First-principles data

Compound  System  Functional  Remark  Result
reaction MoO2(acac)2* → MoO2(CH3C(O)CC(CH3)O)(acac)* + H* on Mo(110) precovered with 1.1 acac per nm²  1.75 nm² cell, acac: acetylacetonate  harmonic transition-state theory on r2SCAN+rVV10//rev-vdW-DF2  the same calculation in rev-vdW-DF2 missed its lab check on clean surfaces' barriers; the program warned about an electronic state; the barrier may be far too high, as the path may not begin at the reactant's lowest pose; the search may have missed a lower arrangement of the layer; may be too fast, as any rise to the separated fragments isn't counted  log10 of the forward rate constant in s⁻¹ at 200 °C 3.9; log10 of the forward rate constant in s⁻¹ at 300 °C 5.5; log10 of the forward rate constant in s⁻¹ at 400 °C 6.7
reaction Si2Cl6* → 2 SiCl3* on Si-terminated PtSi(011) (axes b < a < c) precovered with 5.7 Cl per nm²  1.58 nm² surface supercell  harmonic transition-state theory on optB88-vdW//rev-vdW-DF2  the same calculation in rev-vdW-DF2 missed its lab check on clean surfaces' barriers; the surface itself rearranges; the layer rearranges into a higher form than its reference, and a lower one may exist; a lower path, on which other bonds change too, may exist; may be too fast, as any rise to the separated fragments isn't counted  log10 of the forward rate constant in s⁻¹ at 200 °C -28.2; log10 of the forward rate constant in s⁻¹ at 300 °C -21.3; log10 of the forward rate constant in s⁻¹ at 400 °C -16.4
oxygen loss from adsorbed MoO₂I (MoO₂I* → MoOI* + O*) on the Mo/Si-terminated (110) slab of tetragonal MoSi₂  -  harmonic transition-state theory on r2SCAN+rVV10//rev-vdW-DF2  the same calculation in rev-vdW-DF2 missed its lab check on barriers  log10 of the forward rate constant in s⁻¹ at 200 °C 8.4; log10 of the forward rate constant in s⁻¹ at 300 °C 9.1; log10 of the forward rate constant in s⁻¹ at 400 °C 9.6; common logarithm of the rate constant of the back reaction in s⁻¹ per site, at 300 °C and unit coverages 7.0
the reaction Rh(CH2CHCH2)(CO)2* + H* → Rh(CO)2* + CH3CHCH2* on Rh(111) precovered with 9.9 H per nm²  1.01 nm² cell  harmonic transition-state theory on rev-vdW-DF2  this method missed its lab check on clean surfaces' barriers; the saddle has no imaginary mode on a rigid slab; the barrier may be too low, as DFT didn't follow the whole path; DFT didn't follow the whole path; the saddle is mainly another motion than the bond's breaking; may be too fast, as any rise to the separated fragments isn't counted  log10 of the forward rate constant in s⁻¹ at 200 °C, per site at unit coverages -3.6; log10 of the forward rate constant in s⁻¹ at 300 °C, per site at unit coverages -0.6; log10 of the forward rate constant in s⁻¹ at 400 °C, per site at unit coverages 1.6
Al(CH₃)₂* + RuCl₄* -> Al(CH₃)₂Cl* + RuCl₃* on Al/Ru-terminated RuAl (110)  -  harmonic transition-state theory on RPBE//rev-vdW-DF2  -  log10 of the forward rate constant in s⁻¹ at 200 °C, per site at unit coverages 3.5; log10 of the forward rate constant in s⁻¹ at 300 °C, per site at unit coverages 5.1; log10 of the forward rate constant in s⁻¹ at 400 °C, per site at unit coverages 6.2; common logarithm of the rate constant of the back reaction in s⁻¹ per site, at 300 °C and unit coverages 8.7
surface reaction AlI₃(ads) → AlI₂(ads) + I(ads) on IrAl(110) (Al/Ir termination, Al precoverage 3.9 nm⁻²)  1.02 nm² surface supercell  harmonic transition-state theory on rev-vdW-DF2  this method missed its lab check on clean surfaces' barriers; it may split as it lands; may be too fast, as any rise to the separated fragments isn't counted  log10 of the forward rate constant in s⁻¹ at 200 °C 11.8; log10 of the forward rate constant in s⁻¹ at 300 °C 11.9; log10 of the forward rate constant in s⁻¹ at 400 °C 11.9
reaction Co(iPr-amd)2* → Co(iPr-amd)* + iPr-amd* on Co/Si-terminated CoSi2(110)  iPr-amd: N,N'-diisopropylacetamidinate  harmonic transition-state theory on rev-vdW-DF2  this method missed its lab check on barriers; the surface itself rearranges; DFT didn't follow the whole path; further bonds break past the saddle  log10 of the forward rate constant in s⁻¹ at 200 °C 7.4; log10 of the forward rate constant in s⁻¹ at 300 °C 8.4; log10 of the forward rate constant in s⁻¹ at 400 °C 9.1; common logarithm of the rate constant of the back reaction in s⁻¹ per site, at 300 °C and unit coverages -20.3; reactive sticking coefficient at 300 °C (log10) 0.0
reaction Zr(MeCp)* → Zr(cyclo[C(CH2)CHCHCHCH])* + H* on Al-terminated D023-ZrAl3(110)  -  harmonic transition-state theory on rev-vdW-DF2  this method missed its lab check on barriers; the barrier may be too low, as DFT didn't follow the whole path  log10 of the forward rate constant in s⁻¹ at 200 °C 3.8; log10 of the forward rate constant in s⁻¹ at 300 °C 5.2; log10 of the forward rate constant in s⁻¹ at 400 °C 6.3; common logarithm of the rate constant of the back reaction in s⁻¹ per site, at 300 °C and unit coverages 7.3
CH₃C(ads) → CH₂C(ads) + H(ads) on Al/Cu-terminated η2-CuAl(001) in the b < c < a axis setting  -  harmonic transition-state theory on optB88-vdW//rev-vdW-DF2  the same calculation in rev-vdW-DF2 missed its lab check on barriers  log10 of the forward rate constant in s⁻¹ at 200 °C 0.1; log10 of the forward rate constant in s⁻¹ at 300 °C 2.2; log10 of the forward rate constant in s⁻¹ at 400 °C 3.7; common logarithm of the rate constant of the back reaction in s⁻¹ per site, at 300 °C and unit coverages 3.9
reaction SiH3N(CH3)2* → N(CH3)2* + SiH3* on Ni-terminated δ-Ni2Si(100) (axes b < a < c) precovered with 22.9 Ni per nm²  1.05 nm² surface supercell  harmonic transition-state theory on RPBE//rev-vdW-DF2  a pose with a barely broken bond is lower; an adsorbed state may be short-lived; it may split as it lands; may be too fast, as any rise to the separated fragments isn't counted  log10 of the forward rate constant in s⁻¹ at 200 °C 1.0; log10 of the forward rate constant in s⁻¹ at 300 °C 3.1; log10 of the forward rate constant in s⁻¹ at 400 °C 4.5
*SiFN(CH₃)₂ → *SiN(CH₃)₂ + *F on Mo₅Si₃(110) (Si-terminated)  -  harmonic transition-state theory on RPBE//rev-vdW-DF2  -  log10 of the forward rate constant in s⁻¹ at 200 °C 5.7; log10 of the forward rate constant in s⁻¹ at 300 °C 6.9; log10 of the forward rate constant in s⁻¹ at 400 °C 7.8; common logarithm of the rate constant of the back reaction in s⁻¹ per site, at 300 °C and unit coverages 7.9
the reaction COOH* → CO2* + H* on Si/Ti-terminated Ti5Si3(0001)  -  harmonic transition-state theory on RPBE//rev-vdW-DF2  the program warned about an electronic state  log10 of the forward rate constant in s⁻¹ at 200 °C 8.7; log10 of the forward rate constant in s⁻¹ at 300 °C 9.5; log10 of the forward rate constant in s⁻¹ at 400 °C 10.0; common logarithm of the rate constant of the back reaction in s⁻¹ per site, at 300 °C and unit coverages -6.8
decomposition of surface-bound CH₃OH to surface-bound CH₃O and H on Ir(211) with 9.1 coadsorbed CO per nm²  1.09 nm² surface supercell  harmonic transition-state theory on RPBE//rev-vdW-DF2  the reactant is unbound in this method, so this means little  log10 of the forward rate constant in s⁻¹ at 200 °C 4.6; log10 of the forward rate constant in s⁻¹ at 300 °C 6.0; log10 of the forward rate constant in s⁻¹ at 400 °C 7.0
elementary step HI_ad → H_ad + I_ad on the Ru(0001) surface in the presence of 5.9 coadsorbed C₂H₅ per nm²  1.02 nm² surface supercell  harmonic transition-state theory on rev-vdW-DF2  this method missed its lab check on clean surfaces' barriers; the barrier may be too low, as DFT didn't follow the whole path  log10 of the forward rate constant in s⁻¹ at 200 °C 11.9; log10 of the forward rate constant in s⁻¹ at 300 °C 11.9; log10 of the forward rate constant in s⁻¹ at 400 °C 11.8; common logarithm of the rate constant of the back reaction in s⁻¹ per site, at 300 °C and unit coverages -5.4; log10 of the probability of reaction per impinging gas molecule at 300 °C, provided the layer does not block it -1.0
scission of surface-bound SiCl₂CH₃ into surface-bound CH₃ and SiCl₂ on W(110)  -  harmonic transition-state theory on r2SCAN+rVV10//rev-vdW-DF2  the same calculation in rev-vdW-DF2 missed its lab check on barriers; only an estimate, as no saddle converged; further bonds break past the saddle  log10 of the forward rate constant in s⁻¹ at 200 °C 2.3; log10 of the forward rate constant in s⁻¹ at 300 °C 4.2; log10 of the forward rate constant in s⁻¹ at 400 °C 5.5; common logarithm of the rate constant of the back reaction in s⁻¹ per site, at 300 °C and unit coverages 2.3
the reaction AlI3* + CuI* → AlI4* + Cu* on Al/Cu-terminated θ-CuAl2(101)  -  harmonic transition-state theory on optB88-vdW//rev-vdW-DF2  the same calculation in rev-vdW-DF2 missed its lab check on barriers; further bonds break past the saddle  log10 of the forward rate constant in s⁻¹ at 200 °C, per site at unit coverages 4.6; log10 of the forward rate constant in s⁻¹ at 300 °C, per site at unit coverages 6.0; log10 of the forward rate constant in s⁻¹ at 400 °C, per site at unit coverages 7.1; common logarithm of the rate constant of the back reaction in s⁻¹ per site, at 300 °C and unit coverages 13.1
elementary step Al(N(CH₃)₂)Cl₂* → N(CH₃)₂* + AlCl₂* on NiAl(100) with Al termination  -  harmonic transition-state theory on RPBE//rev-vdW-DF2  -  log10 of the forward rate constant in s⁻¹ at 200 °C 6.0; log10 of the forward rate constant in s⁻¹ at 300 °C 7.4; log10 of the forward rate constant in s⁻¹ at 400 °C 8.3; common logarithm of the rate constant of the back reaction in s⁻¹ per site, at 300 °C and unit coverages 7.7; reactive sticking coefficient at 300 °C (log10) 0.0
reaction Ti(N(CH3)2)2Cl2* → Ti(N(CH3)2)2Cl* + Cl* on Al-terminated Al3Ti(110) precovered with 5.0 C2H5 per nm²  1.4 nm² surface supercell  harmonic transition-state theory on r2SCAN+rVV10//rev-vdW-DF2  the same calculation in rev-vdW-DF2 missed its lab check on clean surfaces' barriers; only an estimate, as no saddle converged; may be too fast, as any rise to the separated fragments isn't counted  log10 of the forward rate constant in s⁻¹ at 200 °C 3.4; log10 of the forward rate constant in s⁻¹ at 300 °C 4.7; log10 of the forward rate constant in s⁻¹ at 400 °C 5.7; log10 of the probability of reaction per impinging gas molecule at 300 °C, provided the layer does not block it -8.9
SiH₃N(CH₃)₂* dissociation to N(CH₃)₂* and SiH₃* on the Si-terminated NbSi₂(101̄2) surface at a precoverage of 16.9 Nb nm⁻²  1.53 nm² surface supercell  harmonic transition-state theory on r2SCAN+rVV10//rev-vdW-DF2  the same calculation in rev-vdW-DF2 missed its lab check on clean surfaces' barriers; the surface itself rearranges; the layer rearranges into a lower form than its reference; an adsorbed state may be short-lived; it may split as it lands; counts from the reactant's rearranged layer; the layer is metastable; only an estimate, as no saddle converged; may be too fast, as any rise to the separated fragments isn't counted  log10 of the forward rate constant in s⁻¹ at 200 °C 12.4; log10 of the forward rate constant in s⁻¹ at 300 °C 12.4; log10 of the forward rate constant in s⁻¹ at 400 °C 12.5
the reaction CH3C* → CH3* + C* on Ni/Si-terminated NiSi(010) (axes b < a < c)  -  harmonic transition-state theory on r2SCAN+rVV10//rev-vdW-DF2  the same calculation in rev-vdW-DF2 missed its lab check on barriers; the barrier may be too low, as DFT didn't follow the whole path  log10 of the forward rate constant in s⁻¹ at 200 °C -1.0; log10 of the forward rate constant in s⁻¹ at 300 °C 1.5; log10 of the forward rate constant in s⁻¹ at 400 °C 3.3; common logarithm of the rate constant of the back reaction in s⁻¹ per site, at 300 °C and unit coverages 0.5
the reaction SiF4* → SiF3* + F* on Si-terminated IrSi(011) (axes b < a < c) precovered with 15.3 Si per nm²  1.57 nm² cell  harmonic transition-state theory on r2SCAN+rVV10//rev-vdW-DF2  the same calculation in rev-vdW-DF2 missed its lab check on clean surfaces' barriers; the surface itself rearranges; the layer is metastable; DFT didn't follow the whole path  log10 of the forward rate constant in s⁻¹ at 200 °C 4.5; log10 of the forward rate constant in s⁻¹ at 300 °C 5.7; log10 of the forward rate constant in s⁻¹ at 400 °C 6.6; common logarithm of the rate constant of the back reaction in s⁻¹ per site, at 300 °C and unit coverages -5.2; reactive sticking coefficient at 300 °C (log10) -6.9
reaction Si2Cl6* → 2 SiCl3* on Co/Si-terminated CoSi(100) precovered with 1.9 (EtCp) per nm²  1.56 nm² surface supercell  harmonic transition-state theory on optB88-vdW//rev-vdW-DF2  the same calculation in rev-vdW-DF2 missed its lab check on clean surfaces' barriers; the barrier may be far too high, as the top wasn't joined to the reactant; no saddle, as the path falls straight to the products; may be too fast, as any rise to the separated fragments isn't counted  log10 of the forward rate constant in s⁻¹ at 200 °C -1.1; log10 of the forward rate constant in s⁻¹ at 300 °C 1.2; log10 of the forward rate constant in s⁻¹ at 400 °C 2.7; log10 of the probability of reaction per impinging gas molecule at 300 °C, provided the layer does not block it -2.5
elementary step Ni(CH₃N(CH₃)CH₂CHN(CH₃)CH₃)(ads) → Ni(ads) + CH₃N(CH₃)CH₂CHN(CH₃)CH₃(ads) on the Ni(111) surface  -  harmonic transition-state theory on r2SCAN+rVV10//rev-vdW-DF2  the same calculation in rev-vdW-DF2 missed its lab check on barriers  log10 of the forward rate constant in s⁻¹ at 200 °C 3.5; log10 of the forward rate constant in s⁻¹ at 300 °C 4.8; log10 of the forward rate constant in s⁻¹ at 400 °C 5.8; common logarithm of the rate constant of the back reaction in s⁻¹ per site, at 300 °C and unit coverages 7.1
reaction Ni(tmeda)* → Ni* + tmeda* on Al-terminated Ni2Al3(10-11)  tmeda: tetramethylethylenediamine  harmonic transition-state theory on r2SCAN+rVV10//rev-vdW-DF2  the same calculation in rev-vdW-DF2 missed its lab check on barriers; the surface itself rearranges  log10 of the forward rate constant in s⁻¹ at 200 °C -3.3; log10 of the forward rate constant in s⁻¹ at 300 °C -0.6; log10 of the forward rate constant in s⁻¹ at 400 °C 1.4; common logarithm of the rate constant of the back reaction in s⁻¹ per site, at 300 °C and unit coverages 3.7